amorphous In-Zn oxide (In:Zn = 1:1), Zn atom (neighbours O at 1.99, 2.01, 2.03 and 2.08 Å; nearest metal Zn at 2.96 Å; 2.26 Å from the defect) at interstitial H (charge +1; as a hydroxyl; nearest metals Zn at 2.3 Å, Zn at 2.3 Å, Zn at 2.6 Å, In at 2.6 Å and In at 2.8 Å) | r²SCAN (remark: such values missed their lab check; a learned potential made the glass) | ⁶⁷Zn quadrupolar coupling constant C_Q 21.7 MHz | asymmetry η_Q of the quadrupole coupling tensor 0.45
alpha-Al2O3, defect pair of substitutional chlorine on the oxygen site and substitutional zirconium on the aluminum site, charge 0, spin 1, about C1 symmetry, nucleus: Zr with 5 O at 2.11 to 2.31 Å and 1 Cl at 2.35 Å, part of the defect and with the most spin | HSE (remark: hardly checked against measurements for such a metal; the ground state is unsure; the orbital term is left out, and may be large; the isotropic part lacks core polarization) | ⁹¹Zr dipolar hyperfine term T (A∥ = a_iso + 2T) -10.5 MHz
cluster of 5 Bi atoms on freestanding single-layer MoS2 with one S vacancy per 16 top-layer S sites, most stable 3D or vertical isomer | r2SCAN+rVV10 | minimum Bi–Bi distance within the cluster 2.96 Å | shortest distance to a surface Mo atom 2.88 Å | cluster net charge from Bader analysis 0.62 e | μ_spin(cluster), Hirshfeld 0.4 μB | E_adh (vs. isolated cluster at its as-adsorbed geometry, positive if bound) 3.60 eV
α-quartz GeO2, defect pair of substitutional hafnium on the germanium site and substitutional phosphorus on the germanium site, charge 0, spin 1/2, about C1 symmetry, nucleus: Hf with 5 O at 1.92 to 2.23 Å, part of the defect, 4.63 Å from the atom with the most spin | DD-PBE0 on HSE06 geometries (remark: this charge is never the stable one; the isotropic part lacks core polarization) | isotropic hyperfine coupling constant of ¹⁷⁷Hf 6.07 MHz | ¹⁷⁷Hf anisotropic hyperfine parameter b (A∥ = a + 2b) 0.59 MHz
bare (111)-oriented copper surface, N atom (bonded to 2 C and Si, and to Cu of the surface; one of 2 alike) of intact adsorbed SiMe(NMe2)3, 1.14 nm⁻² coverage | PBEsol ΔSCF on r2SCAN+rVV10 geometries (remark: not checked against measurements; the hole is probably overscreened in this small cell) | core-level N 1s binding-energy shift (relative to N bonded to 2 C and Si in gaseous SiMe(NMe2)3, after adding the adsorbate-free surface's work function) 0.57 eV
substitutional Mg on the B site next to V_N in suspended monolayer h-BN | r2SCAN+rVV10 (remark: such values missed their lab check) | (0/+1) defect level above the top of the valence band -0.35 eV | ε(+1/0) − E_vac -6.39 eV | acceptor ionization energy (−1/0) 3.86 eV | ε(0/-1) − E_vac -2.18 eV
InN, substitutional erbium on the indium site, Δμ_i = 0 for all elements, relative to the elemental phases | HSE (remark: an unsure finite-size correction; the guest's 4f shell is frozen; not checked against measurements) | defect formation enthalpy with the Fermi energy at midgap -3.23 eV | equilibrium charge state for a mid-gap Fermi level 0.00 e | E_form at the VBM (q = 0) -3.23 eV
TaSi2 (space group P6222, no. 180), P_i migration, P replacing Si by kick-out, maximum-energy transition state for long-range migration in all three dimensions, coordination of P: 4 Si + 3 Ta, host Si shifted off lattice sites | r²SCAN | Bader charge on P -2.04 e | P Bader volume 16.6 Å3
Ta2C (space group P-3m1, no. 164), calcium diffusing by the vacancy mechanism, substitutional on the Ta site, paired with V_Ta | optB86b-vdW on r2SCAN geometries (remark: not checked against measurements) | vacancy–solute binding energy, positive for attraction 1.44 eV
amorphous Ga-Zn-O with Ga:Zn = 5:1, O atom (neighbours Ga at 1.93 Å (which has 4 O), Ga at 1.95 Å (5 O), Ga at 1.95 Å (3 O), Zn at 2.37 Å (6 O); 2.67 Å from the defect) at an O vacancy (charge 0; the missing O was bonded to 3 Ga; nearest metals Ga at 1.5 Å, Ga at 1.6 Å, Ga at 2.8 Å, Ga at 3.1 Å and Ga at 3.7 Å) | HSE06 ΔSCF on r2SCAN geometries (remark: not checked against measurements; a learned potential made the glass) | oxygen 1s core-level binding energy minus its mean value in the film without defects 0.20 eV
SiH2I2* → SiHI2* + H* on Br-precovered, Si-terminated NbSi2(10-12) (6.5 Br/nm²), slab cell with a surface area of 1.53 nm² | rev-vdW-DF2 (remark: this method missed its lab check on clean surfaces' barriers; the surface itself rearranges; the layer rearranges into a higher form than its reference, and a lower one may exist; the barrier may be far too high, as the top wasn't joined to the reactant; no saddle, as the path falls straight to the products) | maximum energy along the proposed reaction path, relative to the adsorbed reactant 1.17 eV | height of the proposed path's energy maximum above the individually adsorbed products 0.97 eV | E_a,app along the proposed path (gas-phase reactant as reference) 0.71 eV
HfZrO4 (space group Pc), Si on Hf's site next to interstitial O, polar orthorhombic phase, Hf and Zr in alternate (001) planes, charge -1, spin 1/2, about C1 symmetry, nucleus: Hf with 7 O at 2.04 to 2.22 Å, 3.42 Å from the atom with the most spin | DD-PBE0 on HSE06 geometries (remark: this charge is never the stable one; the isotropic part lacks core polarization) | isotropic hyperfine coupling constant of ¹⁷⁷Hf -8.92 MHz | ¹⁷⁷Hf anisotropic hyperfine parameter b (A∥ = a + 2b) 1.22 MHz
indium-doped HfO2 in the polar Pca2_1 phase, In on 6.25% of cation sites with compensating V_O on 1.56% of O sites, film orientation (111), biaxial strain -2%, one Hf30In2O63 SQS, switching path: uniform, via tetragonal | HSE06 on r2SCAN+rVV10 geometries (remark: the tetragonal structure is distorted) | calculated electronic band gap (at the transition state) 4.85 eV
pristine GaN (10-10) facet, Si atom (in H7NSi3; bonded to 2 H and N, and to N of the surface; one of 2 alike) of reacted trisilylamine (split into H7NSi3 (on N) and 2 × H (on Ga)), 1.01 nm⁻² coverage | HSE06 ΔSCF on r2SCAN+rVV10 geometries (remark: its lab check passed, but had no case like this; other products may be lower) | binding energy E_b of the silicon 2p3/2 level with respect to the vacuum level of the surface without adsorbates (calibrated to one measured line) 106.57 eV
Ge3≡Ge• dangling bond near the GeO2/Ge(001) interface, 0.9 Å into the Ge from interface 1, total charge 0, reaction: Ge-Cl + H2O → Ge-OH + HCl | HSE06 + transition-state theory with a kT/h prefactor (remark: one path at one site in one model; the products have a lower arrangement; not checked against measurements) | base-10 logarithm of the reverse rate constant (s⁻¹) including zero-point energy at 125 °C 10.3 | base-10 logarithm of the reverse rate constant (s⁻¹) including zero-point energy at 400 °C 11.6
amorphous In-Zn-O with In:Zn = 1:3, Zn atom (bonded to 4 O; 2.37 Å from the defect) (the higher in coupling of 2 such) at interstitial H (charge -1; as H on metal; nearest metals Zn at 1.6 Å, Zn at 2.4 Å, Zn at 2.4 Å, Zn at 2.7 Å and Zn at 3.2 Å) | r²SCAN (remark: such values missed their lab check; a learned potential made the glass; usually not the lowest form at this charge; includes a lasting rearrangement of the glass; the sign means little, as η is near 1) | ⁶⁷Zn quadrupolar coupling constant C_Q 23.5 MHz | asymmetry η_Q of the quadrupole coupling tensor 0.95
monoclinic ZrO2 (space group P21/c, no. 14), substitutional technetium on the zirconium site, spin magnetic moments of 1 and 2 μB in charge states -2 and -3, respectively | HSE (remark: the spin is unsure; a lower electronic state was found; one charge is never the lowest (negative U); such values missed their lab check) | energy released on relaxing charge state -2 from the equilibrium geometry of charge state -3 to its own 1.78 eV
monoclinic HfO2, substitutional osmium on the hafnium site, charge +2, spin 1, about C1 symmetry, nucleus: O with 1 Os at 1.97 Å and 2 Hf at 2.12 Å, 1.97 Å from the atom with the most spin | PBEsol on HSE06 geometries | ¹⁷O isotropic hyperfine coupling constant -3.56 MHz | ¹⁷O dipolar hyperfine coupling T (A∥ = a_iso + 2T) -3.93 MHz | C_Q(¹⁷O) -5.10 MHz | spin density integrated over the atom's Voronoi cell 0.063 electrons
amorphous In-Ga-O with In:Ga = 3:1, O atom (bonded to 3 In and 1 Ga; 2.66 Å from the defect) at an O vacancy holding one H (charge +1; as H on metal; the missing O was bonded to 2 In and 2 Ga; nearest metals Ga at 1.9 Å, In at 2.3 Å, Ga at 2.4 Å, In at 2.5 Å and Ga at 3.4 Å) | r²SCAN (remark: such values missed their lab check; a learned potential made the glass; the structure isn't a minimum in HSE06; includes a lasting rearrangement of the glass) | electric quadrupole coupling constant C_Q of the O-17 nucleus -4.05 MHz | asymmetry η_Q of the quadrupole coupling tensor 0.49
ferroelectric LiNbO3 (space group R3c), vanadium (V, which isn't a vacancy) on Nb's site | G₀W₀@r2SCAN + r2SCAN relaxation energies (remark: less sure for a partly filled d or f shell; the carriers may be the host's own; a charge may not be stable; the host's gap is unsure; not converged with the cell's size; not checked against measurements) | (+3/+4) defect level above the top of the valence band 1.07 eV | (+2/+3) defect level above the top of the valence band 0.92 eV
gas-phase dissociative electron attachment e⁻ + IrCp(vtms) → Ir(vtms) + Cp⁻, vtms: vinyltrimethylsilane | B2GP-PLYP-D3(BJ)//ωB97X-D3(BJ) (remark: not checked against measurements) | thermochemical threshold at 0 K 2.63 eV
interstitial H in the near-interface region of a pseudomorphic Al0.5Ga0.5N/GaN(0001) heterostructure, in GaN, 2.7 Å from the Ga-face GaN(0001)/Al0.5Ga0.5N interface (no. 1), bonded to 1 N for q = +1 and 3 Ga for q = -1 | HSE (remark: one site in one model; its depth differs with its charge; this method missed its lab check) | disproportionation energy U_eff for 2 D^q → D^(q+1) + D^(q−1), q = 0 -1.73 eV
InAlP2 (space group P-4m2), Mo on In's site | r²SCAN (remark: this charge state isn't settled) | QTAIM charge of the Mo atom with the defect in the 0 charge state 1.01 e | QTAIM charge of the Mo atom with the defect in the -1 charge state 0.81 e
gaseous GaMe2(iPr), name: isopropyldimethylgallium | binary-encounter-Bethe (BEB) theory on G0W0 levels//ωB97X-D3(BJ) (remark: not checked against measurements) | electron energy E_max at peak ionization cross section 72 eV